| crystal | theory | remark | result |
|---|---|---|---|
| monoclinic MoO2 (010)/hcp Er (0001) interface | r2SCAN+rVV10 | - | ideal work of separation 3.86 J/m^2; shortest film–substrate distance 2.13 angstrom; work function of MoO2 minus that of Er 2.81 eV |
| R-3m Pt3Te4(0001) on Im-3m W(110) | r2SCAN+rVV10 | - | ideal work of separation 2.13 J/m^2; shortest film–substrate distance 2.66 angstrom; work function of Pt3Te4 minus that of W -0.199 eV |
| cubic AlP (110)/orthorhombic ScAlN2 (010) [wurtzite (10-10)] interface, coincidence cell 2 | r2SCAN+rVV10 | - | ideal work of separation 1.41 J/m^2; shortest film–substrate distance 1.78 angstrom; interface dipole barrier 3.28 eV |
| GaSb/In0.125Al0.5625Ga0.3125As0.5Sb0.5 on GaSb(001) | HSE06 + SOC | - | conduction band step from GaSb to In0.125Al0.5625Ga0.3125As0.5Sb0.5 0.0930 eV; valence band step from In0.125Al0.5625Ga0.3125As0.5Sb0.5 to GaSb 0.409 eV; calculated band gap Eg of GaSb 0.589 eV; calculated band gap Eg of In0.125Al0.5625Ga0.3125As0.5Sb0.5 1.09 eV |
| Li on an InAlAs2 (001) substrate | r2SCAN with HSE06 band edges | this method failed a lab check: a barrier's change between two contacts on one III–V crystal; this method failed a lab check: a barrier's change between two nitrides or other such compounds on Si or Ge | n-type SBH -0.140 eV; p-type SBH 1.50 eV |
| monoclinic MgGeO3 (11-1) with an A15 Nb3Te (111) overlayer | r2SCAN+rVV10 with HSE06 band edges | this method failed a lab check: a barrier's change between two metals on one substrate | n-type SBH 1.13 eV; p-type SBH 3.45 eV |
| orthorhombic LaScO3 (100)/cubic Ge (110) interface | r2SCAN+rVV10 | - | ideal work of separation 1.38 J/m^2; shortest film–substrate distance 1.92 angstrom; interface dipole barrier -1.69 eV |
| Au3Ti gate on amorphous HfO2 | r2SCAN with HSE06 band edges | a learned potential made the glass; doubtful | p-type SBH 3.89 eV |